rev-vdW-DF2 gives ZnPbS2 [P-6m2] (remark: doubtful) a mean electron mass of 0.22 electron masses.
DFT-PBEsol gives NbTaAg2O6 [R3] ((0001)-plane biaxial strain: +2.4%) (remark: doubtful) a mean electron mass of 0.73 electron masses.
DFT-PBEsol gives MgSrBr4 [P4/mmm] a mean electron mass of 0.30 electron masses.
DFT-r2SCAN predicts that YInB2N4 [Cm] has a mean electron mass of 0.46 electron masses.
DFT-r2SCAN gives Al5BN6 [R3] a mean electron mass of 0.35 electron masses.
DFT-PBEsol predicts that spinel CdLu2Se4 has a mean electron mass of 0.14 electron masses.
DFT-PBEsol predicts that Nb2LiNaO6 [R3] ((0001)-plane biaxial strain: +2%) has a mean electron mass of 1.14 electron masses.
DFT-PBEsol gives TiZrBa2O6 [P4/mmm] ((001)-plane biaxial strain: -1.5%) (remark: doubtful) a mean electron mass of 0.64 electron masses.
DFT-PBEsol predicts that Sc2GaAlN4 [Imm2] (+0.5% uniaxial strain along [010]) (remark: doubtful) has a mean electron mass of 0.26 electron masses.
GFN1-xTB (tight binding) gives GeSi2N4 [Pm] ((001)-plane biaxial strain: +1.6%) a mean electron mass of 0.83 electron masses.
DFT-PBEsol gives Sc3InN4 [C2/m] (-1.5% biaxial strain in the (001) plane, other dimensions held) a mean electron mass of 0.34 electron masses.
DFT-PBEsol predicts that GaSc3N4 [R-3m] (ε_[11-20] = +2.25%, uniaxial) (remark: doubtful: the gap is so narrow that the bands may be inverted) has a mean electron mass of 0.39 electron masses.
DFT-PBE predicts that KRbY2Cd2As4 [Cm] has a mean electron mass of 0.34 electron masses.
DFT-r2SCAN gives BN [P-6m2] (+3% biaxial strain in the (0001) plane) a mean electron mass of 0.80 electron masses.
DFT-PBEsol predicts that GaAs has a mean electron mass of 0.02 electron masses. Experimentally, it has an electron mass of 0.067 m_e (cubic, 300 K).
DFT-PBE predicts that SiGeC14 [Imm2] has a mean electron mass of 0.63 electron masses.